Calculated properties

compound; space group; case; theory; remark; result
TiSi2; Fddd; Bi on Ti's site, rich limits set by the pure elements or spontaneous vacancies, ignoring other compounds; PBEsol on r²SCAN geometries; not checked against measurements; "solution energy (Ti-rich, Bi from bulk Bi) 5.93 eV; solution energy (Si-rich, Bi from bulk Bi) 3.92 eV"
N1 Ta1; P-62m, No. 189; Ni_{N} defect; optB86b-vdW on r²SCAN geometries; "not checked against measurements; may not be converged with the cell's size"; solution energy (against bulk Ni and N2) 6.27 eV
Rh1 Si1; Pnma, No. 62; Na_{Rh} defect, element-rich limits at μi = μi(pure element) or where a vacancy formation energy reaches zero, other compounds neglected; optB86b-vdW on r²SCAN geometries; not checked against measurements; "solution energy (Rh-rich, Na from bulk Na) 3.42 eV; solution energy (Si-rich, Na from bulk Na) 1.85 eV"
IrSi; Pnma; Pt on Ir's site, rich limits set by the pure elements or spontaneous vacancies, ignoring other compounds; r2SCAN; not checked against measurements; "solution energy (Ir-rich, Pt from bulk Pt) -0.28 eV; solution energy (Si-rich, Pt from bulk Pt) -1.75 eV"
Nb; Im-3m; interstitial Be; r2SCAN; not checked against measurements; solution energy (against bulk Be) 2.02 eV
an extra Tl atom in porous organosilicate glass (SiCOH) with two methyl groups to three Si; -; charge +1, Fermi level at mid-gap, mean over cells' lowest sites; DD-PBE0 on r²SCAN geometries; "not checked against measurements; the glass is a bond-switching model"; solution energy (against a free Tl atom) -2.13 eV
Ga atom dissolved interstitially in amorphous La2O3; -; charge state q = +1, electron chemical potential at midgap, average over the cells' most stable sites; PBEsol on r²SCAN geometries; "not checked against measurements; a learned potential made the glass; the glass settled further in some cells; charge or spin leaves the guest in some cells; this method may prefer other sites"; "solution energy (against bulk Ga) -0.35 eV; solution energy (against a free Ga atom) -3.41 eV"
Mo3Si; Pm-3n; Li on Si's site, rich limits set by the pure elements or spontaneous vacancies, ignoring other compounds; optB86b-vdW on r²SCAN geometries; not checked against measurements; "solution energy (Mo-rich, Li from bulk Li) 0.75 eV; solution energy (Si-rich, Li from bulk Li) 1.97 eV"